Simulation summary

α-cristobalite SiO2(101) with 4.9 NH2 per nm², etch step (*O)3SiF + HF(g) + NH3(g) → (*O)2SiF2 + *OH + NH3(g) (HF breaking the Si-O back bond, with NH3 as the proton's relay), 1.63 nm² cell; rev-vdW-DF2//r²SCAN+rVV10 (remark: r2SCAN+rVV10 missed its lab check on barriers; the surface is metastable, as it has a lower form); activation barrier (from the adsorbed state): 0.90 eV; transition-state energy (relative to the separated reactants): -0.30 eV; reverse barrier (from an intermediate): 0.24 eV
a-HfO<sub>2</sub> with 6.7 surface OH sites per nm², band of the antisymmetric deformation of CH3 bonded to Si (6 modes per cell) at the reacting site after the step O-H* + SiMe3(NMe2) → O-SiMe3* + HNMe2, 1.2 nm² cell; r²SCAN+rVV10 (remark: not checked against measurements; one small patch, and a learned potential made the glass; the product may have lower forms); infrared intensity (per cell, field normal to the surface): 3.2 km/mol